BaCuCrAs2 (barium copper chromium arsenide) (I-4m2), (100) surface plane, 6.1-Å-thick slab by WC (remark: doubtful: the cells may differ in a second way, such as a distortion that only some of them made, so their differences needn't come from the stated change) => work function 3.07 eV